Sc2RhO5 in Pmn2_1, orthorhombic
functional: r2SCAN
density: 4.81 g/cm³
energy above competing phases: 79 meV/atom
cohesive energy: 6.15 eV/atom
states at Fermi level: 0.13 per eV per atom

GeTa2Te6 in P1, triclinic
functional: r2SCAN+rVV10
density: 7.78 g/cm³
energy above competing phases: 29 meV/atom
cohesive energy: 4.28 eV/atom
states at Fermi level: 0.05 per eV per atom

TlFeCO4 in P4/nmm, tetragonal
functional: r2SCAN+U
density: 5.13 g/cm³
energy above competing phases: 340 meV/atom

Ca2Fe2TaN5 in C2, monoclinic
functional: r2SCAN
density: 5.44 g/cm³
energy above competing phases: 100 meV/atom
cohesive energy: 5.39 eV/atom

Sr5V6O18 in Cmmm, orthorhombic, spin-unpolarized
functional: r2SCAN
density: 5.21 g/cm³
cohesive energy: 5.98 eV/atom
states at Fermi level: 0.265 per eV per atom

CuPtMo2S6 in P312, trigonal
functional: r2SCAN+rVV10
density: 6.01 g/cm³
energy above competing phases: 136 meV/atom
cohesive energy: 4.69 eV/atom
states at Fermi level: 0.13 per eV per atom

AlSeF7 in P1, triclinic
functional: r2SCAN
density: 2.95 g/cm³
energy above competing phases: 42 meV/atom
cohesive energy: 4.04 eV/atom

CrAl4C4 in P2_1/m, monoclinic
functional: PBEsol
density: 3.56 g/cm³
energy above competing phases: 201 meV/atom
states at Fermi level: 0.29 per eV per atom

LiNbCo2B8 in Amm2, orthorhombic
functional: r2SCAN
density: 5.15 g/cm³
energy above competing phases: 80 meV/atom
cohesive energy: 5.90 eV/atom
states at Fermi level: 0.29 per eV per atom

TiNF in P3m1, trigonal
functional: rev-vdW-DF2
density: 3.52 g/cm³
energy above competing phases: 254 meV/atom

Tl2Cd3Te4 in Ibam, orthorhombic
functional: r2SCAN+rVV10
density: 6.93 g/cm³
energy above competing phases: 60 meV/atom
cohesive energy: 2.48 eV/atom

Al2B in Cmcm, orthorhombic
functional: r2SCAN
density: 2.94 g/cm³
energy above competing phases: 175 meV/atom
cohesive energy: 4.32 eV/atom
states at Fermi level: 0.27 per eV per atom

VNiPt2 in I4/mmm, tetragonal
functional: r2SCAN
density: 15.37 g/cm³
energy above competing phases: -34 meV/atom
cohesive energy: 5.67 eV/atom
states at Fermi level: 0.80 per eV per atom

Cu5FeGa2Rh4O13 in P-6m2
functional: r2SCAN+U
density: 6.57 g/cm³
energy above competing phases: 36 meV/atom

LaMg2GaO5 in C2/m, monoclinic
functional: r2SCAN
density: 5.23 g/cm³
energy above competing phases: 67 meV/atom
cohesive energy: 5.61 eV/atom

(O2)Al2F8 in I4_1, tetragonal
functional: r2SCAN+rVV10
density: 3.26 g/cm³
energy above competing phases: 77 meV/atom
cohesive energy: 4.26 eV/atom

TeSO in P-1, triclinic
functional: r2SCAN
density: 4.43 g/cm³
energy above competing phases: 50 meV/atom
cohesive energy: 3.22 eV/atom

Cr3BC in Pnma
functional: r2SCAN
density: 6.32 g/cm³
cohesive energy: 4.92 eV/atom
states at Fermi level: 0.609 per eV per atom

FeSnSe3 in C222, orthorhombic
functional: r2SCAN+rVV10
density: 5.18 g/cm³
energy above competing phases: 61 meV/atom
cohesive energy: 3.66 eV/atom

IrVO3 in P-31m, trigonal
functional: r2SCAN+U
density: 9.33 g/cm³
energy above competing phases: 90 meV/atom
states at Fermi level: 0.33 per eV per atom

Mo5N4 in P6_3/mmc, hexagonal
functional: r2SCAN
density: 9.25 g/cm³
energy above competing phases: 127 meV/atom
cohesive energy: 5.61 eV/atom
states at Fermi level: 0.41 per eV per atom

Li3Fe2SbO6 in Cm, monoclinic
functional: r2SCAN+U
density: 4.91 g/cm³
energy above competing phases: 30 meV/atom

HfPdAuAl in P4_2/mmc, tetragonal, spin-unpolarized
functional: r2SCAN
density: 12.42 g/cm³
cohesive energy: 5.05 eV/atom
states at Fermi level: 0.447 per eV per atom

Ba2La2Ti4H3O9 in P6_3/mmc, hexagonal
functional: r2SCAN
density: 5.84 g/cm³
energy above competing phases: 74 meV/atom
cohesive energy: 5.87 eV/atom
states at Fermi level: 0.24 per eV per atom